We ran r2SCAN on Au substituting for Hg in Mg2CdHgSe4 in I-42m (1 in 4) (remark: doubtful) and found that its net spin moment of the cell is 0.333 μB and its largest spin moment on one atom is 0.087 μB.